Calculated properties

the aqueous reaction NH2OH + SiH(OH)(SiH3)2 → SiH(OH)(ONH2)(SiH3) + SiH4 (undissociated molecules at 1 mol/L in pure water, no explicit solvent) was studied in LC-ωPBE-D3(BJ)/SMD//B3LYP-D4 (remark: checked against only a few measurements), where its Gibbs energy of reaction at 25 °C equals -85.9 kJ/mol.

CH3COOH + Si(OH)(NHSiH3)3 → Si(OH)(NHSiH3)2(OC(O)(CH3)) + SiH3(NH2) in water (undissociated molecules at 1 mol/L in pure water, no explicit solvent) was studied in DLPNO-CCSD(T)/CBS//B3LYP-D4 plus ωB97M-V/SMD solvation (remark: checked against only a few measurements), where its Gibbs energy of reaction at 25 °C equals -15.6 kJ/mol.

the reaction HCl + Al(NH2)2(NH3)(NHAl(NH2)2(NH3)) → AlCl(NH2)2(NH3) + Al(NH2)3(NH3) in aqueous solution (undissociated molecules at 1 mol/L in pure water, no explicit solvent) was studied in DLPNO-CCSD(T)/CBS//B3LYP-D4 plus ωB97M-V/SMD solvation (remark: checked against only a few measurements), where its Gibbs energy of reaction at 25 °C equals -102.6 kJ/mol.

Si(OH)2(OSiH3)(CH2NH2) + H3PO4 → Si(OH)2(CH2NH2)(OP(O)(OH)2) + SiH3(OH) in water (undissociated molecules at 1 mol/L in pure water, no explicit solvent) was studied in DLPNO-CCSD(T)/CBS//B3LYP-D4 plus ωB97M-V/SMD solvation (remark: checked against only a few measurements), where its Gibbs energy of reaction at 25 °C equals -52.9 kJ/mol.